Calculated properties

[r2SCAN shifted to the HSE06 gap] trigonal Er2O2Se in P-3m1: long-wavelength index of refraction = 2.24, high-frequency dielectric constant = 5.01, refractive index at a wavelength of 589 nm = 2.31, zero-frequency electronic birefringence Δn(0) = 0.036, birefringence at 589 nm = 0.036, V-number = 25
[r2SCAN] half-Heusler HoPtBi: L* value = 75, a* coordinate in CIELAB color space = 1, CIE 1976 b* coordinate = -4, chroma (C*_ab) = 4